Simulation summary

HgZrO2Se (P4/mmm) / MACE-MPA-0 (machine-learned potential) / formation energy per atom: -1.75 eV per atom
RbNaPb2Br6 (P4/mmm) / HSEsol / computed smallest valence-to-conduction band gap at the same k-point: 1.728 eV
Gd4Cu5P7 (I-42m) / PBE+U / lattice parameter a: 5.291 Å / lattice constant c: 19.84 Å
trigonal MgPbS2 (P3m1) / DFT (LDA) / orientationally averaged effective hole mass (harmonic average): 0.612 m_e
trigonal ordered WS1.5Te0.5 (P3m1) / PBE+D3(BJ) / ρ_calc: 8.652 g/cm^3 / average nearest-neighbor distance ⟨dNN⟩: 2.466 Å / lattice parameter a: 3.234 Å / lattice constant c: 12.53 Å / avg. NN distance at the W site (6 neighbors): 2.491 Å
orthorhombic ordered Ta0.5Nb0.5P (Imm2) / MACE-MPA-0+D3(BJ) (machine-learned potential) / K0: 261 GPa
ordered W0.5Mo0.5Se1.5Te0.5, ultrathin sheet, uniaxial strain εyy = -0.75%, y in-plane and ⊥ shortest lattice vector / HSE06@PBE (remark: doubtful) / ionization energy: 5.40 eV
Br2Ca2CuO2, ultrathin sheet, biaxially strained in plane by +1.6% / DFT (LDA) / lowest optical phonon frequency at Γ (imaginary shown as negative): 58.20 cm⁻¹